First-principles data

crystal  space group  system  functional  remark  density of states within about 0.4 eV of the Fermi energy [states/eV per atom]
Al3W  #25  Ta_W, 1 out of 8  r2SCAN  -  0.321
V3TiO6  #160  -  HSE06  -  0.321
W2TiMoSe8  Pmm2  neutral Se interstitial, 24-atom cell  HSE06  doubtful: the cells may differ in a second way, such as a distortion that only some of them made, so their differences needn't come from the stated change  0.255
GaPt3O8  #166  Ge_Ga, 1 out of 4  LDA  -  0.550
WCo2Si2  #139  Nb_W, 1 out of 5  HSE12s  doubtful: the average over energy may be far from the value at the Fermi level itself, and can even change the other way  0.275
IrNb  #123  Bi_Nb, 1 out of 16  HSE06  -  0.586
TaNb4CN4  I4mm  neutral N vacancy (site 4 of 4), 50-atom cell  PBEsol  doubtful: the average over energy may be far from the value at the Fermi level itself, and can even change the other way  0.395
Pd5ScS  #123  neutral V_S, 28-atom simulation cell  rev-vdW-DF2  -  0.394